Simulation summary

| compound | case | method | remark | size of the quadrupole coupling C_Q of ²H (mean over 24 sites) [MHz] | size of the quadrupole coupling C_Q of ²H (lowest of 24 sites) [MHz] | size of the quadrupole coupling C_Q of ²H (highest of 24 sites) [MHz] | scatter (1σ) of the size of the quadrupole coupling C_Q of ²H (over 24 sites) [MHz] |
|---|---|---|---|---|---|---|---|
| amorphous phase of InGaZnO4 (3 K/ps quench) | H on metal at an O vacancy holding one H (charge +1) | HSE06 on r2SCAN geometries | such values missed their lab check, which had only other elements; a learned potential made the glass; some sites include a lasting rearrangement of the glass | 0.059 | 0.029 | 0.102 | 0.018 |